Computed values

When wurtzite BeTe [P63mc] is calculated with GGA-PBEsol, the calculated band gap Eg is 2.1 eV. As measured, BeTe (F-43m) has a band gap of 2.8 eV (indirect).
We ran revPBE on a two-dimensional structure of chromium(II) iodide and found that its magnetization M is 1.3 Bohr magnetons per atom.
We ran HSE06@PBE on Ge₂SeTe [Cm] (sheared by +2.4% between the [100] and [010] axes) (remark: doubtful: a label or description may not fit the structure that was computed) and found that its calculated direct gap Eg,dir is 0.945 eV.
When VSi [Cmmm] (on the lattice of TiSi) is calculated with GGA-PBE, the avg. NN distance rNN is 2.640 angstrom and the mean V-site bond distance (CN = 12) is 2.752 angstrom.
We ran SevenNet-0 (machine-learned potential) on aluminum antimonide [Pmmn] ((100)-plane biaxial strain: +1.6%, cell clamped out of plane) (remark: doubtful) and found that its lowest q = 0 optical phonon frequency ν_opt (minus sign if imaginary) is 90.32 cm⁻¹.
When TiCrN₂ [P3̄m1] (under 15 GPa) is calculated with PET-MAD-S 1.6 (machine-learned potential), the mean atomic volume is 9 Å^3/atom.
We ran PBE0@PBE on zirconium oxysulfide [P4̄m2] (under 5 GPa) and found that its calculated band gap Eg is 3.6 eV.
When SrAlS2F [P4/mmm] is calculated with LDA, the mean atomic volume is 17 Å^3/atom.
When Nd₂NiGa₁₂ [P4/nbm] is calculated with GGA-PBE, the mean atomic volume is 19 Å^3/atom.
We ran SevenNet-l3i5 (machine-learned potential) on MgHfO3 [Cm] and found that its GH is 56.96 GPa, its Young's modulus E in the Hill approximation is 153.2 GPa, its Poisson's ratio (Voigt–Reuss–Hill average) is 0.344, its longitudinal sound velocity vl (polycrystalline) is 5.619 km s⁻¹, its polycrystalline transverse sound velocity is 2.737 km s⁻¹ and its elastic Debye temperature θD is 412.2 K.
We ran PET-MAD-S 1.6 (machine-learned potential) on AgYS₂ [R3̄m] and found that its mean atomic volume is 22 Å^3/atom.
When MgZn₅O₆ [P3̄m1] (uniaxial strain ε = -1% along [112̄0]) is calculated with rigid-ion Morse (force field), the E_strained − E_unstrained is 0.831 meV/atom and the uniaxial stress (+ tensile, − compressive) is -2.938 GPa.